DFT results

When tetragonal Au5Cu4(0 0 1) surface [No. 139] (film thickness 3.6 Å) is calculated with EAM (force field), the γ_surf is 1.3 J m-2. When tetragonal Y3Fe2B2N3(1 0 0) surface [No. 139] (film thickness 6.8 Å) is calculated with GGA-PBEsol, the net magnetic moment μ is 0.3 Bohr magnetons per atom. When a 2D slab of monoclinic gallium(I) chloride (GaCl) [No. 12] (4-layer slab) is calculated with r²SCAN+D3(BJ), the average nearest-neighbour interatomic distance is 2.401 Å, the thickness d from the bottommost to the topmost atom is 19.80 Å and the average interlayer distance d is 5.478 Å. We ran PBEsol+DMFT on the (10-11) surface of TiCo6Si6 [P6/mmm] (7.3 Å film) and found that its maximum long-time d-shell magnetic moment in the paramagnetic phase is 0.483 Bohr magnetons, its largest instantaneous d-shell magnetic moment is 1.618 Bohr magnetons and its quasiparticle mass enhancement is 1.551. When the (100) surface of KRh2P2 [I4/mmm] (5.8 Å film) is calculated with MS-B86bl (remark: doubtful: it includes the strain energy of another functional's geometry), the γ_surf is 1.1 J m-2. When a neutral Co-on-In antisite (12-fold site) in HfCoIn5 [P4/mmm] (28-atom cell) is calculated with r²SCAN, the average nearest-neighbor outward relaxation at the defect site is -0.091 Å and the max. displacement of host atoms is 0.139 Å. We ran GGA-PBEsol on a Mg(Ti) center (site 1 of 3) in tetragonal Ti5Co3 [No. 123] (1 out of 20) (remark: doubtful) and found that its total spin magnetic moment of the cell is 1.899 Bohr magnetons. We ran r²SCAN+rVV10+SOC on an I(Te) center in trigonal HfPtSe2Te2 [No. 164] (1 out of 8) and found that its density of electronic states g(E) within roughly 0.4 eV on either side of the Fermi level is 0.297 states/eV per atom. We ran r²SCAN on trigonal YZr3C2S2(11-20) surface [No. 156] (film thickness 5.2 Å) and found that its average nearest-neighbour interatomic distance is 2.341 Å, its slab thickness between the outermost nuclei is 3.966 Å and its minimum interatomic distance is 2.151 Å. We ran r²SCAN on a Bi(Sb) center (site 2 of 2) in rhombohedral B7P3As2Sb2 [No. 160] (1 out of 8) and found that its computed widest DOS gap near the Fermi level E_F is 0.209 eV and its computed energy of the lowest unoccupied state relative to the highest occupied state is 0.209 eV. When Mo substituting for Ti in Ti3Se4 [P63/m] (1 in 12) is calculated with GGA-PBEsol (remark: doubtful: the average over energy may be far from the value at the Fermi level itself, and can even change the other way), the density of electronic states g(E) within roughly 0.4 eV on either side of the Fermi level is 0.566 states/eV per atom. When Nb14MoRh [P4/mmm] is calculated with HSE, the density of electronic states g(E) within roughly 0.4 eV on either side of the Fermi level is 0.883 states/eV per atom. When tetragonal MgHg2ZnSe4 [No. 121] is calculated with AM05, the formation energy per atom is -0.6 eV per atom. When the (100) surface of GdZnAsO [P4/nmm] (7.9 Å film) is calculated with GGA-PBEsol, the net magnetic moment μ is 1.8 Bohr magnetons per atom. We ran GGA-PBEsol on a v(In)[0] center in tetragonal Mg2NbIn [No. 123] (32-atom supercell, referenced to the pure elements) and found that its defect formation enthalpy ΔH_f is 2.7 eV. We ran PET-OMat-S (machine-learned potential) on triclinic Ni8PdAuSn2 [No. 2] and found that its shear sound speed (polycrystalline) is 2.222 km/s and its Debye temperature derived from elastic moduli is 314.9 K. We ran r²SCAN+rVV10 on a 2D slab of monoclinic Pt2SSe2Te [No. 4] (3-layer slab) (remark: doubtful) and found that its electron affinity χ is 5.0 eV. When monoclinic HfZr7Fe2Ni2As4 [No. 8] is calculated with r²SCAN, the formation energy per atom is -0.8 eV per atom. We ran r²SCAN on tetragonal Fe2PtPd [No. 123] and found that its computed band gap is 0.0 eV. When a v(Ba)[0] center in tetragonal Ba2ZrSnO6 [No. 123] (supercell of 30 atoms) is calculated with r²SCAN, the total spin magnetic moment of the cell is 2 Bohr magnetons and the maximum local spin moment is 0.156 Bohr magnetons. We ran r²SCAN on tetragonal PtZn3(1 0 0) surface [No. 139] (film thickness 3.8 Å) and found that its average nearest-neighbour interatomic distance is 2.537 Å, its slab thickness between the outermost nuclei is 4.507 Å and its minimum interatomic distance is 2.494 Å. We ran PBEsol+DMFT on Ge substituting for Sn in Cu2CoSnSe4 [I-42m] (1 in 4) and found that its maximum long-time d-shell magnetic moment in the paramagnetic phase is 2.830 Bohr magnetons and its largest instantaneous d-shell magnetic moment is 2.878 Bohr magnetons. When trigonal TiTa2WN4 [No. 156] is calculated with PET-OMAD-S (machine-learned potential), the formation energy per atom is -1.2 eV per atom. We ran PBEsol+DMFT on cubic Mn8CN [No. 225] and found that its maximum long-time d-shell magnetic moment in the paramagnetic phase is 3.904 Bohr magnetons and its largest instantaneous d-shell magnetic moment is 3.990 Bohr magnetons. We ran HSE on monoclinic Cd2ZnTe3 [No. 5] and found that its formation energy per atom is -0.6 eV per atom. We ran r²SCAN+SOC on a W(Ti) center in tetragonal MgTiPt6 [No. 123] (1 out of 4) and found that its density of electronic states g(E) within roughly 0.4 eV on either side of the Fermi level is 0.525 states/eV per atom. When Ti4MoN4 [I4/m] is calculated with r²SCAN, the density of electronic states g(E) within roughly 0.2 eV on either side of the Fermi level is 0.295 states/eV per atom. We ran HSE12s on a (110) film of RuNi2Cu2Al5 (about 8 Å thick (on the ordered crystal's own axes)) and found that its electron work function is 4.8 eV. We ran LAK on a v(Pd)[0] center (site 1 of 5) in tetragonal MgTiPd14 [No. 123] (32-atom supercell, referenced to the pure elements) (remark: doubtful: it includes the strain energy of another functional's geometry) and found that its defect formation enthalpy ΔH_f is 0.7 eV. When orthorhombic Ru3Ga2Al [No. 65] is calculated with OFR2, the computed band gap is 0.0 eV. When a Ca(Pt)[0] center in rhombohedral CaNiPt3O8 [No. 166] (26-atom supercell, referenced to the pure elements) is calculated with GGA-PBEsol, the defect formation enthalpy ΔH_f is -3.7 eV. When rhombohedral Sc4IrCoNi2 [No. 166] is calculated with GGA-PBEsol, the elastic modulus C33 is 220.5 GPa, the elastic modulus C44 is 46.41 GPa, the VRH Poisson's ratio is 0.333, the speed of sound (longitudinal, polycrystalline) is 5.256 km/s, the shear sound speed (polycrystalline) is 2.631 km/s and the Debye temperature derived from elastic moduli is 353.6 K.